Computed values

With HSE06, we obtain for YAu5Al2 (I4/mmm) (remark: doubtful: it includes the strain energy of another functional's geometry) a formation energy of -0.48 eV/atom.